Simulation summary

CuTeSe (P2_13) was studied in BLYP (remark: doubtful: it includes the strain energy of another functional's geometry), where its ΔE_f equals 0.1 eV per atom. Within hybrid DFT (HSE06), RuRhAlSi (F-43m) (remark: doubtful: it includes the strain energy of another functional's geometry) is found to have a ΔE_f of -1.0 eV per atom. Zr3MoHf2Ta2C4N4 (C2/m) was studied in PET-MAD-S 1.6 (machine-learned potential), where its ΔE_f equals -1.3 eV per atom. Within rev-vdW-DF2, W2MoS4Te2 (Cm) is found to have a ΔE_f of -0.7 eV per atom. CaLa2AgAu5 (Amm2) was studied in hybrid DFT (HSE06), where its ΔE_f equals -0.7 eV per atom. ordered LaAu2ZnAl0.5Ga0.5 (C222) was studied in r2SCAN+SOC, where its ΔE_f equals -0.7 eV per atom. Within rSCAN, Tl2LiMnH6 (P-3m1) (remark: doubtful: it includes the strain energy of another functional's geometry) is found to have a ΔE_f of 0.0 eV per atom. Within DFT-PBEsol, double perovskite La2FeCoO6 (R-3) is found to have a ΔE_f of -2.5 eV per atom. Within DFT (r2SCAN), BaPdSbO6 (P312) is found to have a ΔE_f of -1.5 eV per atom. Within hybrid DFT (HSE06), Hf2Ni3 (Cmce) is found to have a ΔE_f of -0.3 eV per atom. Within DFT-PBEsol, CuInGa3 (P2_1/m) is found to have a ΔE_f of 0.0 eV per atom. Within MACE-MPA-0 (machine-learned potential), Pt2Ni2CuRu3 (I4mm) is found to have a ΔE_f of 0.1 eV per atom. Within DFT-PBEsol, HfCuSiAs (P4/nmm) is found to have a ΔE_f of -0.6 eV per atom. Sc3Al2As3Se3 (Pmm2) was studied in PET-OMat-S (machine-learned potential), where its ΔE_f equals -0.9 eV per atom. Within vdW-DF-cx, Cs2KHSe2O8 (C2/m) is found to have a ΔE_f of -1.3 eV per atom. BaIrNiZn (R3m) was studied in r2SCAN+rVV10, where its ΔE_f equals -0.2 eV per atom. TiCrMnAl (F-43m) was studied in DFT (LDA) (remark: doubtful: it includes the strain energy of another functional's geometry), where its ΔE_f equals -0.1 eV per atom. Ba2Sn2S5O (I4/mmm) was studied in AM05, where its ΔE_f equals -1.2 eV per atom. ordered ZnSiP0.5SbAs0.5 (C2) was studied in DFT-PBEsol, where its ΔE_f equals 0.0 eV per atom. YRuZn2 (I4/mmm) was studied in PET-OMat-S (machine-learned potential), where its ΔE_f equals -0.3 eV per atom. Within PET-OMAD-S (machine-learned potential), Y2SiS (I4_1/amd) is found to have a ΔE_f of -1.5 eV per atom. FrAuI2Cl (I4/mmm) was studied in hybrid DFT (HSE06), where its ΔE_f equals -0.9 eV per atom. MgHg2Te3 (Cc) was studied in PET-OMat-S+D3(BJ) (machine-learned potential), where its ΔE_f equals -0.3 eV per atom. Mn2Rh3Si (Cmmm) was studied in DFT (r2SCAN) (remark: doubtful: it includes the strain energy of another functional's geometry), where its ΔE_f equals -0.7 eV per atom.